Simulation summary

a 4-layer stack of WSi2N4 in AbBcBbA BcCaCcB CaAbAaC BcCaCcB stacking (sites lettered from the bottom, anions in capitals) was studied in r2SCAN+rVV10 (remark: not checked against measurements), where its share of the conduction band minimum on layer 1 from the bottom equals 0.00 %, its share of the conduction band minimum on layer 2 from the bottom equals 0.00 %, its share of the conduction band minimum on layer 3 from the bottom equals 100 % and its share of the conduction band minimum on layer 4 from the bottom equals 0.00 %.
Within optB88-vdW//rev-vdW-DF2, the dissociation of adsorbed ScCl₃ into adsorbed ScCl₂ and Cl on C₂H₅-precovered Al/Sc-terminated Al₃Sc(111) (5.2 C₂H₅/nm²) (1.16 nm² cell) (remark: the same calculation in rev-vdW-DF2 missed its lab check on clean surfaces' barriers; the saddle has no imaginary mode on a rigid slab; the layer rearranges into a higher form than its reference, and a lower one may exist; getting through the layer probably has a higher barrier; it binds differently on the clean surface) is found to have an energy of the transition state less that on the clean surface, both relative to the gas of 1.63 eV.
An N atom (in a molecule with no bond to the surface; bonded to N and C) of intact adsorbed benzotriazole on β-Si₃N₄ (0001) with surface densities of 6.0 nm⁻² for NH₂ and 6.0 nm⁻² for NH (coverage 0.67 per nm²) was studied in PBEsol ΔSCF on r2SCAN+rVV10 geometries (remark: its lab check passed, but had no case like this; less sure, as electrons probably drifted into a level that the hole pulls down), where its core-level N 1s binding energy (from the vacuum level of the adsorbate-free surface, calibrated to one measured line) equals 403.55 eV and its core-level N 1s binding-energy shift (relative to the substrate's own line) equals 3.00 eV.
Within r2SCAN on HSE06 geometries, strontium incorporated on the gallium sublattice in gallium nitride (charge +1, spin 1, about Cs symmetry, nucleus: Ga with 4 N at 1.91 to 1.99 Å, 1.99 Å from the atom with the most spin, mean of 2 alike) (remark: the isotropic part lacks core polarization; in a test radical the isotropic part was over 25% off the all-electron value) is found to have an isotropic ⁶⁹Ga hyperfine coupling a of -37.2 MHz and an axial ⁶⁹Ga hyperfine coupling b (A∥ = a + 2b) of -1.21 MHz.
The lanthanum-fluorine pair (La_Hf–F_O) in polar orthorhombic hafnia [Pca2₁] (charge +1, spin 1/2, on the O site with 3 Hf at a mean 2.10 Å, about C1 symmetry, nucleus: Hf with 7 O at 2.03 to 2.26 Å, 4.01 Å from the atom with the most spin) was studied in DFT-HSE06 (remark: a lower, rearranged state exists; the electron may be partly the host's own; the isotropic part lacks core polarization), where its principal ¹⁷⁷Hf hyperfine value (smallest in size) equals 8.83 MHz, its principal ¹⁷⁷Hf hyperfine value (middle in size) equals 9.04 MHz and its principal ¹⁷⁷Hf hyperfine value (largest in size) equals 24.0 MHz.
Within r2SCAN+rVV10, the reaction Si-O + H2S → Si-SH + H-O of one molecule with one Si-O bond in P2O5-SiO2 glass with an atomic ratio Si:P of 8:1 (model composition Si₃₂P₄O₇₄) (at one 1.62 Å bond picked as typical, with the attacked Si bonded to 4 O, and the leaving O to 2 Si at an angle of 141° to the bond, before the molecule comes) (remark: the glass is a bond-switching model) is found to have a Bader charge of the attacked Si of 3.26 e and a Bader charge of the leaving O of -1.63 e.
a 5-atom In cluster on the bare, p(2×2)-reconstructed Ge(100) surface with buckled dimers (lowest form found, unreacted with the surface) was studied in rev-vdW-DF2 (remark: the same calculation in r2SCAN+rVV10 missed its lab check; may include a change of the surface itself; a cluster changed between flat and heaped in this method; the flat form isn't level), where its energy to detach one atom as an isolated adatom equals 0.17 eV.
Within DFT-r2SCAN, titanium-doped ZrO₂ in the polar Pca2_1 phase, Ti on 12.5% of cation sites ((111) film at 0% biaxial strain, one quasi-random Zr28Ti4O64 cell, uniform polarization reversal with the polar and spacer layers swapping roles) (remark: not checked against measurements) is found to have a switching barrier of 23.6 meV per formula unit, an energy of the reversed state relative to the start, with the dopants left in place of -2.9 meV per formula unit and a spontaneous polarization (half the charge switched along c) of 42.8 μC/cm².
Within CCSD(T)//ωB97X-D3(BJ), the gas-phase dissociative ionization e⁻ + Zr(NMe2)(OH)3 → Zr(OH)3 + NMe2⁺ (rearranged) + 2 e⁻ (remark: not checked against measurements) is found to have a thermochemical threshold energy at 0 K of 9.48 eV.
An N atom (bonded to 3 Si at 1.66 to 1.76 Å; 5.3 Å from the defect's centre; 5.4 Å into the amorphous Si3N4 from the interface at the metal face (0001) of Al0.25Ga0.75N) at an N vacancy (charge 0; spin moment 1 μB; 3.7 Å into the amorphous Si3N4 from the interface at the N face (000-1) of Al0.25Ga0.75N) in a stack of Si₃N₄ on polar-face Al₀.₂₅Ga₀.₇₅N was studied in HSE06 ΔSCF (remark: atoms' shifts narrowly missed their lab check; one small model of the interface; the mean of any spin-split line; the carrier is trapped on other atoms nearby; includes this model's interface dipole), where its core-level N 1s binding-energy shift (relative to the mean line inside the Al0.25Ga0.75N without the defect) equals 0.49 eV.
Within DFT-HSE06, interstitial Ag near the interface of amorphous Al2O3 on amorphous InGaZn4O7 (0.1 Å into the amorphous InGaZn4O7 from interface 1, bonded to 4 O at charge +3, bonded to 4 O + 1 Zn at charge +1) (remark: one site in one model; the glass itself may hold the carrier; not converged with the cell's size; its depth differs with its charge) is found to have a transition level above valence band of amorphous InGaZn4O7 (+3/+2) of 0.55 eV, a transition level below conduction band of amorphous InGaZn4O7 (+3/+2) of 1.93 eV, a transition level above valence band of amorphous Al2O3 (+3/+2) of 0.40 eV and a transition level below conduction band of amorphous Al2O3 (+3/+2) of 5.04 eV.
Within DFT-PBEsol, the band of the wag of NH2 bonded to N and Rh (mixed with the bend of NH bonded to N and two Rh; one mode per cell) at the reacting site after the step N2H4 → NHNH2* + H* (N2H4 dissociates at a bond to H) on bare Rh(111) (1.0 nm² cell) (remark: such values missed their lab check in r2SCAN+rVV10; the product may have lower forms) is found to have a harmonic wavenumber of 1014 cm-1.
An Al atom (bonded to 4 N at 1.89 to 1.92 Å; 5.6 Å from the defect's centre; 3.9 Å into the Al0.25Ga0.75N from the interface at the N face (000-1) of Al0.25Ga0.75N) at interstitial H (charge +1; 5.1 Å into the Al0.25Ga0.75N from the interface at the N face (000-1) of Al0.25Ga0.75N) in a stack of SiO₂ on polar-face Al₀.₂₅Ga₀.₇₅N was studied in r2SCAN ΔSCF on HSE06 geometries (remark: atoms' shifts narrowly missed their lab check; one small model of the interface; the frozen core made Al's shifts 12% off in test molecules; not converged with the cell's size), where its core-level Al 2p binding-energy shift (relative to the mean line inside the Al0.25Ga0.75N without the defect) equals 0.15 eV.
Within DFT-HSE06, CH at the Se site of a free-standing CdI2-type (1T) ZrSe₂ monolayer (remark: a carrier spreads over the cell; such sites, shapes and spins missed their lab check) is found to have a net spin moment (charge 0) of 1 μB.
the splitting of surface-bound HCl into surface-bound Cl and H on (112)-oriented, Si-terminated tetragonal WSi₂ predosed with nitrogen to a surface density of 7.2 atoms/nm² (1.24 nm² cell) was studied in harmonic transition-state theory on optB88-vdW//rev-vdW-DF2 (remark: the same calculation in rev-vdW-DF2 missed its lab check on clean surfaces' barriers; the surface itself rearranges; an adsorbed state may be short-lived; the saddle has no imaginary mode on a rigid slab), where its log10 of the forward rate constant in s⁻¹ (200 °C) equals 11.2, its log10 of the forward rate constant in s⁻¹ (300 °C) equals 11.2 and its log10 of the forward rate constant in s⁻¹ (400 °C) equals 11.3.
Co on Y's site in cubic Y2O3 [Ia-3] (on the Y site with 6 O neighbours at a mean 2.28 Å, net spin 3 μB at charge -1 and 2 μB at charge -2, in a metastable form at charge -1) was studied in DD-r2SCAN (remark: a lower electronic state was found; such values missed their lab check), where its vertical photoionization energy (electron release from charge -2) equals 2.49 eV.